compound, space group, case, functional, remark, result, measured
Au1 Se2 Sr1, C2/m, -, HSE, "doubtful: the cells may differ in a second way, such as a distortion that only some of them made, so their differences needn't come from the stated change", lowest q = 0 optical phonon frequency ν_opt (minus sign if imaginary) 32.73 cm-1, -
wurtzite indium mononitride, -, +2.25% (0001) biaxial strain, r²SCAN, -, a-axis lattice constant 3.631 Å; unit cell dimension c 5.624 Å; mass density 6.663 g/cm3; average nearest-neighbor distance ⟨dNN⟩ 2.183 Å; distance from indium to the closest atom in its first coordination shell 2.183 Å; longest In bond length in the first coordination shell 2.189 Å, "unstrained InN (P63mc): a = 3.548, c = 5.703 Å, density = 6.81 g/cm³ (298 K)"
Au1 Cu4 U1, F-43m, +2.4% uniaxial strain parallel to [001], HSE, not the ground state, magnetic moment per atom 0.4 μB/atom, -
Co2 Ga2 Ge1, P-3m1, "+2% (0001) biaxial strain, out-of-plane dimension fixed", PET-OMat-S (machine-learned potential), -, E_strained − E_unstrained 10.96 meV atom⁻¹; mean in-plane stress (negative in compression) 6.051 GPa, -
S1 Se3 Sn1 Zr1, P21/m, -, r²SCAN, doubtful: it includes the strain energy of another functional's geometry, ΔHf -1.0 eV per atom, -
Ag1 Au1 N2 O6, P2, -, GGA-PBEsol, doubtful, direction-averaged hole mass mh (harmonic mean) 1.753 m_e, -
Ca2Sc3O6, C2/m, -, GGA-PBEsol, -, ΔHf -3.3 eV per atom, -
Ti2Nb2WRu3, P4mm, -, HSE, -, theoretical band gap 0.0 eV, -
Pt3 Se7 Te1 Ti1, Cm, -, PET-MAD-S 1.6 (machine-learned potential), doubtful: it includes the strain energy of another functional's geometry, ΔHf -0.6 eV per atom, -
diphosphorus trisulfide, Pnma, -, PBEsol+D3(BJ), doubtful: it includes the strain energy of another functional's geometry, ΔHf -0.2 eV per atom, P2S3 (phase not stated): formation enthalpy = -19.2 kcal/mol (298 K)
Nb3 Pd2 Si4 Ta1, Cm, -, r²SCAN, -, "near-Fermi-level density of states (DOS, window half-width ≈ 0.2 eV) 0.287 states/eV per atom", -
Au6 Ba2 Pb1 Tl5, Pm, -, HSE, -, "near-Fermi-level density of states (DOS, window half-width ≈ 0.4 eV) 0.317 states/eV per atom", -